First-principles data

1. hexagonal Ta2N (space group #162), Bi incorporated on the Ta sublattice (BiTa), 1-in-18 replacement: r2SCAN+SOC DOS near EF (about ±0.4 eV) 0.381 states/eV per atom
2. Ag1 Ca1 Si2 Zn1 (space group #119), Ni incorporated on the Ag sublattice (NiAg), 1-in-5 replacement: PET-OMat-S (machine-learned potential) energy of substitution -0.9 eV
3. Ba2 In1 O6 Pt1 (space group #225), P incorporated on the O sublattice (PO), 1-in-24 replacement: LDA DOS near EF (about ±0.4 eV) 0.518 states/eV per atom
4. Ga1 Mg6 Zn1 (space group #69), Au incorporated on the Mg sublattice (AuMg) (next to 2 Ga, 8 Mg and 2 Zn), 1-in-24 replacement: r2SCAN+SOC (remark: doubtful: it includes the strain energy of another functional's geometry) energy of substitution -0.9 eV
5. Na5HCl4 (space group I4/mmm): WC bulk modulus B0 24 GPa
6. Hg1 Mg2 S3(010) surface (space group #43), 18.2 Å thick film: SCAN+rVV10 IP 6.5 eV
7. Ge4 Ni4 Sc3 (space group #71), Si incorporated on the Ge sublattice (SiGe) (9-fold site), 1-in-12 replacement: HSE06 DOS near EF (about ±0.4 eV) 0.341 states/eV per atom
8. Eu1 Fe1 O3(100) surface (space group #62), 10.7 Å thick film: HSE06 (remark: not the ground state; doubtful: the result may owe much to the strain of another method's geometry) magnetization M 2.2 μB/atom